* hexagonal lanthanum tribromide, neutral V$_{La}$ center, bromine-rich, 24 atoms/cell: DFT (PBEsol) energy of formation 1.8 eV
* InGa$_{3}$P$_{2}$As$_{2}$ in Amm2, #38, neutral Li$_{i}$ center, 32-atom host supercell, chemical potentials taken from the elemental phases: HSE06 hybrid DFT (remark: doubtful: it includes the strain energy of another functional's geometry) energy of formation 0.6 eV
* Nb4AuZnC2 in P-6m2, neutral Nb vacancy (site 2 of 2), 32-atom cell, from the pure elements: DFT (PBEsol) energy of formation 4.1 eV
* In5Ga3Te4Se4 in Cm, neutral Se vacancy (site 1 of 4), 48-atom cell, from the pure elements: PET-OMat-S+D3(BJ) (machine-learned potential) energy of formation 2.2 eV
* Ta$_{2}$AlC in R3m, #160, neutral V$_{C}$ center, 28-atom host supercell, chemical potentials taken from the elemental phases: SevenNet-l3i5 (machine-learned potential) energy of formation 1.6 eV
* Hf$_{2}$SnS$_{4}$Se$_{2}$ in Cm, #8, neutral Se$_{i}$ center, 27-atom host supercell, chemical potentials taken from the elemental phases: r²SCAN+rVV10 (remark: doubtful: it includes the strain energy of another functional's geometry) energy of formation 1.6 eV
* InAlPSb in P3m1, #156, neutral Sb$_{In}$ center, 36-atom host supercell, chemical potentials taken from the elemental phases: DFT (PBEsol) energy of formation 1.2 eV
* V10Ge7 in P-31m, neutral V-on-Ge antisite (6-fold site), 34-atom cell, V-rich: r²SCAN+SOC energy of formation 0.6 eV
* RuIr$_{7}$ in Fm$\bar{3}$m, #225, neutral V$_{Ir}$ center (next to 12 Ir), iridium-rich, 32 atoms/cell: OFR2 (remark: doubtful: it includes the strain energy of another functional's geometry) energy of formation 1.8 eV
* SrAl$_{2}$Te$_{4}$ in I422, #97, neutral V$_{Te}$ center, 28-atom host supercell, chemical potentials taken from the elemental phases: DFT (PBEsol) energy of formation 2.3 eV
* Ta5VC3 in P3m1, neutral V vacancy, 36-atom cell, from the pure elements: OFR2 (remark: doubtful: it includes the strain energy of another functional's geometry) energy of formation 4.6 eV
* BNT (NaBiTi$_{2}$O$_{6}$) in P4mm, #99, neutral V$_{Ti}$ center, 40-atom host supercell, chemical potentials taken from the elemental phases: HSE06 hybrid DFT energy of formation 12.7 eV
* HfZr$_{2}$Pt$_{4}$Sb$_{4}$ in I$\bar{4}$2m, #121, neutral Hf$_{i}$ center, 33-atom host supercell, chemical potentials taken from the elemental phases: HSE06 hybrid DFT (remark: doubtful: it includes the strain energy of another functional's geometry) energy of formation 1.1 eV
* Mg$_{5}$Zn in R32, #155, neutral V$_{Mg}$ center (next to 10 Mg and 2 Zn), zinc-rich, 48 atoms/cell: DFT (PBEsol) energy of formation 0.9 eV
* VRh$_{2}$Pt in Ama2, #40, neutral v$_{Rh}$ center (next to 2 Pt, 6 Rh and 4 V), 32-atom host supercell, chemical potentials taken from the elemental phases: HSE06 hybrid DFT (remark: doubtful: it includes the strain energy of another functional's geometry) energy of formation 2.3 eV
* LaPd$_{6}$Cu$_{6}$ in C2/m, #12, neutral N$_{i}$ center, 26-atom host supercell, chemical potentials taken from the elemental phases: optB88-vdW (remark: doubtful: it includes the strain energy of another functional's geometry) energy of formation 1.4 eV
* silicon(IV) oxide (SiO$_{2}$) in Cmc2$_{1}$, #36, neutral V$_{O}$ center (site 1 of 5), oxygen-rich, 24 atoms/cell: r2SCAN meta-GGA energy of formation 5.3 eV
* Hf6PtIn2 in P-62m, neutral Hf vacancy (13-fold site), 27-atom cell, from the pure elements: r²SCAN+SOC energy of formation 2.4 eV
* MgScCu$_{2}$Ga$_{2}$ in P$\bar{3}$m1, #164, neutral Ga$_{Sc}$ center, 36-atom host supercell, chemical potentials taken from the elemental phases: SevenNet-l3i5 (machine-learned potential) energy of formation 1.9 eV
* MgCdZn$_{2}$Te$_{4}$ in I$\bar{4}$, #82, neutral V$_{Mg}$ center, 40-atom host supercell, chemical potentials taken from the elemental phases: HSE06 hybrid DFT (remark: doubtful: it includes the strain energy of another functional's geometry) energy of formation 4.2 eV
* rubidium hexafluorogermanate (Rb$_{2}$GeF$_{6}$) in P6$_{3}$mc, #186, neutral V$_{Ge}$ center, 36-atom host supercell, chemical potentials taken from the elemental phases: SevenNet-l3i5+D3(BJ) (machine-learned potential) (remark: doubtful: the cell, or its vacuum, may be too small for this result) energy of formation 14.4 eV
* Ga$_{2}$Al$_{2}$N$_{3}$P in Cmm2, #35, neutral Al$_{Ga}$ center, 32-atom host supercell, chemical potentials taken from the elemental phases: PET-OMat-S+D3(BJ) (machine-learned potential) energy of formation -1.3 eV
* SrRu$_{2}$SiP in I4mm, #107, neutral P$_{Ru}$ center, 25-atom host supercell, chemical potentials taken from the elemental phases: DFT (PBEsol) energy of formation 2.2 eV
* Y4InSe3 in I4/mmm, neutral H interstitial, 32-atom cell, from the pure elements: DFT-LDA (remark: doubtful: it includes the strain energy of another functional's geometry) energy of formation -0.1 eV